{"compound": "Si dangling bond back-bonded to two Si and one O near the Al2O3/Si(001) interface", "system": "0.6 Å into the Si from interface 1, the upper (001) face of Si against Al2O3, total charge 0, reaction: among the atoms of Si-H + HCl, a step that breaks Si-H and O-H and forms Si-Cl, Al-O and H-H", "method": "r²SCAN+rVV10", "remark": "one path at one site in one model; not checked against measurements", "reactant-state energy measured from the neutral passivated site and a gas-phase HCl molecule at infinite separation [eV]": -0.29}
{"compound": "Si dangling bond back-bonded to two Si and one O near the HfSiO4/Si(001) interface", "system": "0.7 Å into the Si from interface 1, the upper (001) face of Si against HfSiO4, total charge 0, reaction: Si-H + HCl → Si-Cl + H2", "method": "RPBE", "remark": "one path at one site in one model; not checked against measurements", "reactant-state energy measured from the neutral passivated site and a gas-phase HCl molecule at infinite separation [eV]": 1.82, "E(TS) w.r.t. isolated passivated site (q = 0) + gas-phase HCl [eV]": 2.40, "reaction energy ΔE_r with non-interacting reactants and non-interacting products [eV]": 0.01}
{"compound": "interfacial Si dangling bond (C₃ back-bonds) at nitrided SiO2 on polar 4H-SiC", "system": "0.7 Å into the 4H-SiC from interface 1, the Si face, (0001), of 4H-SiC against nitrided SiO2, total charge 0, reaction: Si-H + HCl → Si-Cl + H2", "method": "RPBE", "remark": "one path at one site in one model; not checked against measurements", "reactant-state energy measured from the neutral passivated site and a gas-phase HCl molecule at infinite separation [eV]": 2.31, "E(TS) w.r.t. isolated passivated site (q = 0) + gas-phase HCl [eV]": 3.28, "reaction energy ΔE_r with non-interacting reactants and non-interacting products [eV]": 0.06}
{"compound": "a Ge dangling bond (backed by two Si and one Ge) near the interface of SiO2 on relaxed Si0.5Ge0.5(001)", "system": "0.5 Å into the Si0.5Ge0.5 from interface 2, total charge 0, reaction: Ge-H + HCl → Ge-Cl + H2", "method": "RPBE", "remark": "one path at one site in one model; the start differs between HSE06 and r2SCAN; not checked against measurements", "reactant-state energy measured from the neutral passivated site and a gas-phase HCl molecule at infinite separation [eV]": 1.85}